DFT results

| crystal | space group | case | theory | remark | result |
|---|---|---|---|---|---|
| LuAl3 | Pm-3m, no. 221 | randomly placed Al atoms on Lu sites, Lu-site fraction 23%, overall site fraction 5.8/100 | r2SCAN on PBEsol geometries | - | rough proportion of the projected density of states (PDOS) at the Fermi energy due to lutetium 57 %; rough proportion of the projected density of states (PDOS) at the Fermi energy due to aluminum 43 % |
| an adlayer of NH3 on Ru(10-11) | - | 0.93 nm² cell | rev-vdW-DF2 | at best metastable in rev-vdW-DF2 | mean adsorption energy per adsorbate at 7.6 per nm² (negative values mean binding) -0.66 eV |
| bare W(110) slab | - | reaction Ta(NMe2)5 → Ta(NMe2)4* + NMe2* (Ta(NMe2)5 = pentakis(dimethylamido)tantalum) at a full inhibitor layer of acetic acid (bound by AcOH → C2H3O2* + ½ H2; 7.4 per nm²), less one molecule per cell,, 1.48 nm² supercell | rev-vdW-DF2//r2SCAN+rVV10 | not checked against measurements; from a constrained structure, not a true saddle; the inhibitors move aside, over an unknown barrier | apparent activation energy relative to the separated reactants 6.46 eV; ΔE‡ (from the adsorbed state) 6.97 eV; change in transition-state energy on inhibition, inhibited minus uninhibited, most favourable site on each surface 8.49 eV |
| isolated Pt adatom at a close-packed step edge of Mo(110) | - | - | RPBE | the same calculation in r2SCAN+rVV10 missed its lab check on metal adatoms | atomic adsorption energy at the ascending step edge, relative to the free atom (negative if bound) -5.929 eV |
| gaseous ZrF⁺ | - | triplet, cation of: zirconium monofluoride | PBE0-D3(BJ)//ωB97X-D3(BJ) | the singlet is spin-contaminated, so the true gap is probably about twice this | ΔE(triplet → singlet) excluding zero-point energy 0.22 eV |
| InGaZnO4 (amorphous, quench rate = 3 K/ps) | - | In atom (bonded to 6 O at 2.13 to 2.33 Å), no defects, quench #8 | LAK on r2SCAN geometries | such values missed their lab check, which had only other elements; a learned potential made the glass | ¹¹⁵In NQCC (C_Q) -143 MHz |
| rutile SnO2 | - | nearest-neighbor F_O–V_Sn pair, charge -2, spin 1/2, about C1 symmetry, nucleus: Sn with 6 O at 1.97 to 2.10 Å, 5.05 Å from the atom with the most spin | PBEsol on HSE06 geometries | the isotropic part lacks core polarization | a_iso(¹¹⁹Sn) 51.2 MHz; anisotropic ¹¹⁹Sn hyperfine coupling constant b (A∥ = a + 2b) -0.72 MHz |
| single Sn adatom on α-cristobalite SiO2(101) with 4.9 single silanols per nm² | - | unreacted with the surface | HSE06+D3(BJ)//r2SCAN+rVV10 | the same calculation in r2SCAN+rVV10 missed its lab check | binding energy relative to the free atom (positive = bound) 0.79 eV |